nitrogen vacancy near the SiO2/GaN(1-100) interface, 6.2 Å into the GaN from interface 2, at a site bonded to 4 Ga by HISS (remark: one site in one model; a metastable level in HSE06; the same calculation in HSE06 missed its lab check) -> thermodynamic charge-state transition energy (+3/+2) from the valence band top of GaN 0.74 eV, thermodynamic charge-state transition energy (+2/+1) from the valence band top of GaN 0.73 eV